Computed values

Ta(NH2)I4* → TaI4* + NH2* on the N-terminated ε-TaN(10-11) surface; r²SCAN+rVV10//rev-vdW-DF2 (remark: the same calculation in rev-vdW-DF2 missed its lab check; the barrier may be far too high, as the path may not begin at the reactant's lowest pose; only an estimate, as no saddle converged); activation barrier from the adsorbed reactant 1.05 eV
elementary step SiH3CH3* → CH3* + SiH3* over the Co/Si termination of CoSi(100) after deposition of 20.5 Co atoms per nm², supercell area of 1.17 nm²; harmonic transition-state theory on rev-vdW-DF2 (remark: this method missed its lab check on clean surfaces' barriers; a pose with a barely broken bond is lower; an adsorbed state may be short-lived; it may split as it lands; the path may rise further; only an estimate, as no saddle converged; further bonds break past the saddle); log10 of the forward rate constant in s⁻¹ (200 °C) 9.7; log10 of the forward rate constant in s⁻¹ (300 °C) 10.1; log10 of the forward rate constant in s⁻¹ (400 °C) 10.4
Ni at the Σ5 (001) twist grain boundary in fcc Rh, substituting for Rh, 2.77 solute atoms per nm²; r²SCAN + Landauer transport (remark: this method missed its lab check on pure metals' clean boundaries; what a magnetic solute adds depends strongly on the functional; the functionals differ on the solute's moment; may not be converged); specific resistance of one spin channel alone (spin up) 0.982 fΩ m²; specific resistance of one spin channel alone (spin down) 0.855 fΩ m²
HfO2 (Pca21), Sc on Hf's site, charge 0, spin 1/2, about C1 symmetry, nucleus: Hf with 7 O at 2.03 to 2.25 Å, 2.25 Å from the atom with the most spin; r²SCAN on HSE06 geometries (remark: a lower, rearranged state exists; the electron may be partly the host's own; the isotropic part lacks core polarization); isotropic ¹⁷⁷Hf hyperfine coupling a -14.5 MHz; axial ¹⁷⁷Hf hyperfine coupling b (A∥ = a + 2b) -0.60 MHz
reaction Co(tmeda)Cl2* → Co(tmeda)Cl* + Cl* on Si-terminated CoSi2(111) precovered with 2.7 N(CH3)2 per nm², 1.49 nm² cell, tmeda: tetramethylethylenediamine; harmonic transition-state theory on rev-vdW-DF2 (remark: this method missed its lab check on clean surfaces' barriers; a bond is so stretched that an adsorbate may be little more than its pieces; includes a transfer of charge that depends on the cell, and is probably overstated; only an estimate, as no saddle converged; may be too fast, as any rise to the separated fragments isn't counted); log10 of the forward rate constant in s⁻¹ (200 °C) 10.3; log10 of the forward rate constant in s⁻¹ (300 °C) 10.5; log10 of the forward rate constant in s⁻¹ (400 °C) 10.7
amorphous oxide with a metal composition of In:Ga:Zn = 1:2:1, Zn atom (bonded to 4 O; 3.85 Å from the defect) at an O vacancy holding one H (charge +1; as H on metal; the missing O was bonded to 2 In and 1 Ga; nearest metals Ga at 1.9 Å, In at 2.3 Å, In at 2.3 Å, Zn at 3.0 Å and In at 3.7 Å); DFT (r2SCAN) (remark: such values missed their lab check; a learned potential made the glass); quadrupole coupling C_Q of ⁶⁷Zn 18.0 MHz; field-gradient asymmetry η 0.77
AlN(0001) slab with its topmost Al atoms present as 75% Al–OH and 25% Al–H2O, band of the Al-O stretch of OH bonded to Al (mixed with the bend of OH bonded to Al; motion of the slab's own bonds; the higher in wavenumber of 2 such; 2 modes per cell), 1.0 nm² surface cell; DFT (PBEsol) (remark: not checked against measurements; the slab has an unscreened polarization field; rough, from few k-points); infrared intensity (per cell, summed over both in-plane directions) 210 km/mol
amorphous indium gallium oxide with an atomic In:Ga ratio of 1:2, O atom (of a hydroxyl; neighbours Ga at 1.97 Å (which has 4 O), In at 2.21 Å (6 O), In at 2.42 Å (6 O); H at 0.995 Å; 1.0 Å from the defect) at interstitial H (charge +1; as a hydroxyl; nearest metals Ga at 2.3 Å, In at 2.6 Å, In at 2.6 Å, Ga at 2.7 Å and Ga at 2.7 Å); LAK ΔSCF on r²SCAN geometries (remark: a learned potential made the glass; without the cell's charged background, about 0.2 eV higher per unit of positive charge); core-level O 1s binding-energy shift (relative to its element's mean in the defect-free film) 1.38 eV